With r2SCAN+rVV10, we obtain for the (10-10) surface of In6P3SbAs2 [P31m] (12.8 Å film) an ionisation energy of 5.17 eV. Calculations on TiNb [Cmmm] with SevenNet-0 (machine-learned potential) yield a formation enthalpy of 0.00 eV atom⁻¹. Calculations on a (11$\bar{2}$0)-oriented Mg$_{2}$AsCl surface [R3m] (8.7 Å thick film) with RPBE (remark: doubtful: it includes the strain energy of another functional's geometry) yield a surface energy γ of 0.27 J/m^2. Calculations on the (100) surface of BaNi2P2 [I4/mmm] (4.0 Å film) with DFT (LDA) yield a mean density of states in a window of roughly ±0.2 eV centred on E$_{F}$ of 0.442 states/eV per atom. With DFT-PBEsol, we obtain for RuRh5 [C2/m] a cell parameter a of 11.65 Å, a b lattice parameter of 2.671 Å, a c of 5.345 Å, a mass density of 12.62 g/cm3, a ⟨d$_{NN}$⟩ of 2.650 Å and a ∠(a, c) of the conventional cell of 103.2 °. Calculations on Li$_{4}$SO [P4/mmm] with DFT-PBE (remark: doubtful: the cell and its end members may not have kept one structure) yield a mixing energy relative to Li$_{2}$O and Li$_{2}$S in the Fm$\bar{3}$m structure of 120.8 meV atom⁻¹. Calculations on O substituting for N (next to 6 Zr) in Hf3Zr4N7 [P-1] (1 in 14) with DFT-r2SCAN yield a mean density of states in a window of roughly ±0.4 eV centred on E$_{F}$ of 0.306 states/eV per atom. Calculations on GeSi3 [C2/m] with DFT-r2SCAN yield a volume per atom of 20.7 A^3/atom. Calculations on Vac$_{\mathrm{Si}}^{0}$ (site 2 of 3) in Ge$_{3}$Si$_{3}$N$_{8}$ [Pm] (28-atom host supercell) with DFT-PBEsol yield a mean outward displacement of first-shell atoms from the defect site of 0.059 Å and a largest host-atom relaxation distance of 0.183 Å. Calculations on Sc2Co2SnSi [Fmm2] with DFT-PBE yield a volume per atom of 16.3 A^3/atom. With revPBE, we obtain for a (11$\bar{2}$0)-oriented CuPt-ordered Ga$_{2}$AsSb surface [R3m] (4.2 Å thick film) a calculated min. direct gap of 1.658 eV. Experimentally, bulk GaAs0.5Sb0.5 (alloy, F-43m) has a band gap of 0.81 eV. Calculations on a (010)-oriented ZrSi2-type hafnium digermanide surface (22.1 Å thick film) with DFT-PBEsol yield a work function Φ of 4.31 eV.